DFT results

Task: estimate the r2SCAN+rVV10 result for AgNbTe2 (Cm).
Answer: Ag 4d electron count per atom (filled states) 9.9, Ag 4d-band center vs. EF (occupied states) -4.81 eV, Nb 4d electron count per atom (filled states) 4.4, Nb 4d-band center vs. EF (occupied states) -2.33 eV, Te 5s electron count per atom (filled states) 1.7 and Te 5s-band center vs. EF (occupied states) -11.87 eV

Q: What does r2SCAN give for Al2 Sc3 Zn1 (P4/mmm, No. 123)?
A: The Sc 3d electron count per atom (filled states) is 2.0, the Sc 3d-band center vs. EF (occupied states) is -1.70 eV, the Zn 3d electron count per atom (filled states) is 9.9, the Zn 3d-band center vs. EF (occupied states) is -7.32 eV, the Al 3p electron count per atom (filled states) is 2.5 and the Al 3p-band center vs. EF (occupied states) is -2.52 eV.

Task: estimate the r2SCAN result for Ba2 N2 Rh1 (I4/mmm, No. 139).
Answer: Ba 5p electron count per atom (filled states) 6.0, Ba 5p-band center vs. EF (occupied states) -13.14 eV, Rh 4d electron count per atom (filled states) 7.7, Rh 4d-band center vs. EF (occupied states) -2.99 eV, N 2p electron count per atom (filled states) 4.3 and N 2p-band center vs. EF (occupied states) -2.88 eV

Task: estimate the r2SCAN result for Ba1 In1 Mg2 Ni1 (P4/mmm, No. 123).
Answer: Ba 5p electron count per atom (filled states) 6.0, Ba 5p-band center vs. EF (occupied states) -14.02 eV, Ni 3d electron count per atom (filled states) 9.1, Ni 3d-band center vs. EF (occupied states) -1.92 eV, In 5s electron count per atom (filled states) 1.6 and In 5s-band center vs. EF (occupied states) -5.50 eV

Task: estimate the r2SCAN result for ScSe (P63/mmc).
Answer: Sc 3d electron count per atom (filled states) 2.0, Sc 3d-band center vs. EF (occupied states) -3.20 eV, Se 4p electron count per atom (filled states) 4.7 and Se 4p-band center vs. EF (occupied states) -5.23 eV

Task: estimate the r2SCAN result for Ta2Rh4Zn3 (C2/m).
Answer: Ta 5d electron count per atom (filled states) 4.0, Ta 5d-band center vs. EF (occupied states) -3.23 eV, Rh 4d electron count per atom (filled states) 8.4, Rh 4d-band center vs. EF (occupied states) -3.05 eV, Zn 3d electron count per atom (filled states) 9.9 and Zn 3d-band center vs. EF (occupied states) -7.50 eV

Task: estimate the r2SCAN result for Ca1 Mg30 O32 Sn1 (P4/mmm, No. 123).
Answer: Sn 5s electron count per atom (filled states) 1.7, mean energy of the filled tin 5s states measured from the valence band edge -4.74 eV, Sn 5p electron count per atom (filled states) 1.1, mean energy of the filled tin 5p states measured from the valence band edge -6.64 eV, O 2p electron count per atom (filled states) 5.5 and mean energy of the filled oxygen 2p states measured from the valence band edge -5.12 eV

Task: estimate the r2SCAN result for Ag1 Au1 Pd3 (C2/m, No. 12).
Answer: Pd 4d electron count per atom (filled states) 9.4, Pd 4d-band center vs. EF (occupied states) -2.09 eV, Ag 4d electron count per atom (filled states) 9.8, Ag 4d-band center vs. EF (occupied states) -4.20 eV, Au 5d electron count per atom (filled states) 9.7 and Au 5d-band center vs. EF (occupied states) -3.94 eV